Calculated properties

At the HSE06@PBE level, a neutral vacant B site in tetragonal AlBN2 (space group P-4m2, tetragonal) (64-atom simulation cell) shows a computed max. energy gap near EF of 3.049 eV, a computed highest occupied to lowest unoccupied eigenvalue gap of 1.112 eV, a total magnetic moment per cell of 3 μ_B and a largest on-site spin moment of 0.191 μ_B. According to LAK, trigonal ordered Ge0.125Si0.875 (space group P3m1, trigonal) has a computed max. energy gap near EF of 1.039 eV and a computed highest occupied to lowest unoccupied eigenvalue gap of 1.039 eV. At the mBJ level, a neutral native In interstitial in rhombohedral ordered In0.5Al1.5O3 (space group R3, rhombohedral) (40-atom simulation cell) shows a computed max. energy gap near EF of 3.339 eV and a computed highest occupied to lowest unoccupied eigenvalue gap of 0.000 eV. At the PBE+D3(BJ) level, a neutral F vacancy in L-SbOF (space group Pnma) (24-atom cell) shows a computed max. energy gap near EF of 1.357 eV and a computed highest occupied to lowest unoccupied eigenvalue gap of 0.689 eV.